formula, system, theory, remark, nearest-neighbour distance from adsorbate Mo to surface Mo [Å], minimum adsorbate–surface C–Mo distance [Å], minimum adsorbate–surface O–Mo distance [Å], maximum Mo–C bond distance in the adsorbate [Å], longest carbon-carbon bond length in the adsorbate [Å], C–O bond length in the adsorbate [Å]
Mo(C6H6)(CO) adsorbed on Mo(110) precovered with 8.0 O per nm², 1.12 nm² cell, rev-vdW-DF2, "the layer rearranges into a higher form than its reference, and a lower one may exist", 2.58, 2.16, 2.15, 2.41, 1.43, 1.33